Calculated properties

La$_3$RhNi$_2$Sn$_3$ (#189), (10$\bar{1}$0) facet, 6.4-Å-thick slab by HISS => vacuum work function 2.6 eV
CoAgCu2 (R3m), (11-20) surface, 6.5 Å film by DFT (r2SCAN) => vacuum work function 4.2 eV
AgSb$_2$Te$_4$ (#166), two-dimensional (2D) nanosheet, 2L by optB88-vdW => vacuum work function 5.1 eV
HfZrBiSb, thin film exposing the (11$\bar{2}$0) face, thickness ≈ 10 Å by hybrid DFT (HSE06) => vacuum work function 3.9 eV